DFT-r2SCAN gives VW (Amm2) a phonon-limited resistivity at 300 K of 12.6 μΩ cm.

PET-OMat-S (machine-learned potential) gives AlPtSn (F-43m) a lowest optical phonon at the zone centre (negative if imaginary) of 150.2 cm⁻¹.

DFT-r2SCAN gives Ba2C4CaO12Zn (Pm) a mean electron mass of 1.02 m_e.

MS2 predicts that CGe4SiSn2 (Cm) has a calculated band gap of 0.00 eV.

DFT-HSE06 predicts that Y3Zr (Pm-3m) (remark: without LO-TO splitting) has a top optical phonon of 152 cm-1.

DFT-PBEsol predicts that Al2InIr3 (P4/mmm) has an energy of formation of -0.64 eV/atom.

PET-OMat-S (machine-learned potential) predicts that C3Ti2W2 (I4/mmm) has a lowest optical phonon at the zone centre (negative if imaginary) of 138.0 cm⁻¹.

DFT-HSE06 predicts that BaSn2Te4Tl2 (C2/m) (uniaxially strained by +3% along [010]) has a calculated smallest direct gap of 1.168 eV.

DFT-PBEsol gives Al2InP2Sb (P3m1) (+2.4% equibiaxial strain in (0001)) a volume of 25.3 Å³/atom.

DFT-HSE06 predicts that Cd2STe (I-42d) has a calculated band gap of 1.58 eV.

DFT-PBEsol predicts that TaVIr2O8 (Immm) (+1% biaxial strain in the (001) plane) (remark: without LO-TO splitting) has a top optical phonon of 783 cm-1.

AM05 predicts that LiPtScSn (F-43m) has a volume of 16.7 Å³/atom.

MACE-MPA-0 (machine-learned potential) gives ScPdCdZn (F-43m) a bulk modulus of 83 GPa.

DFT-PBEsol predicts that Ir2ScTi (Cmmm) has a density of states within about 0.2 eV of the Fermi level of 0.581 states/eV per atom, a mean Fermi velocity of 4.696 10⁵ m/s, a shear modulus (Hill average) of 85.80 GPa, a Young's modulus (Hill average) of 226.8 GPa, a Drude plasma energy (mean over directions) of 5.202 eV and a resistivity times mean free path, ρλ (mean over directions) of 10.10 10⁻¹⁶ Ω m².

DFT (LDA) gives Ti3Pt2Si (P4/mmm) (remark: without LO-TO splitting) a top optical phonon of 369 cm-1.

r²SCAN50 predicts that Mg5O6Zn (Amm2) has a calculated smallest direct gap of 7.985 eV.

DFT-PBEsol predicts that Pb3SeTe2 (P-3m1) has a volume of 31.7 Å³/atom.

MACE-MPA-0 (machine-learned potential) gives Ti4TaW3Al2 (P4mm) a bulk modulus of 153 GPa.

DFT-HSE06 gives C15 TaV2 (Fd-3m) (-1.6% equibiaxial strain in (111)) a density of states within about 0.2 eV of the Fermi level of 1.038 states/eV per atom, an energy relative to the unstrained cell of 2.397 meV/atom and a mean in-plane stress, positive in tension of -3.091 GPa.

rev-vdW-DF2 gives Pb4SnTe5 (R-3m) (-3% biaxial strain in the (0001) plane) a lowest optical phonon at the zone centre (negative if imaginary) of -31.79 cm⁻¹.

DFT-r2SCAN predicts that InGa4AlP6 (P3m1) has a hole mass (harmonic mean over directions) of 0.360 m_e.

DFT-r2SCAN gives AlAsIn4N2Sb2 (Cm) a volume of 23.2 Å³/atom.

r²SCAN+D3(BJ) predicts that ZrTe2 (R-3m) (-1% biaxial strain in the (0001) plane) (remark: without LO-TO splitting) has a top optical phonon of 219 cm-1.

optB88-vdW predicts that AsB4P2Sb (R3m) has a calculated band gap of 0.40 eV.

DFT-PBEsol predicts that RbBrF6 (R-3m) has a volume of 16.6 Å³/atom.

DFT (LDA) gives AgSe3Ta (Cmcm) (remark: doubtful: it includes the strain energy of another functional's geometry) an energy of formation of -0.51 eV/atom.

DFT-PBEsol predicts that MnAl2S2Se2 (P1) has an elastic Debye temperature of 287.8 K.

DFT-r2SCAN predicts that Ga3In3PSb5 (Cm) has an energy of formation of -0.21 eV/atom.

DFT-r2SCAN predicts that Co2AlGe2 (P-3m1) (-2% biaxial strain in the (0001) plane) has a density of states within about 0.2 eV of the Fermi level of 0.326 states/eV per atom, an energy relative to the unstrained cell of 8.558 meV/atom and a mean in-plane stress, positive in tension of -5.543 GPa.

DFT-r2SCAN gives PbLa2TiO6 (P21/c) a mean electron mass of 0.81 m_e.

r²SCAN+D3(BJ) predicts that HfPt2S5Se (P3m1) has a mean electron mass of 0.49 m_e.

DFT (LDA) predicts that AlAs2In3Sb2 (R3m) (-2.4% equibiaxial strain in (0001)) has a density of states within about 0.2 eV of the Fermi level of 0.043 states/eV per atom.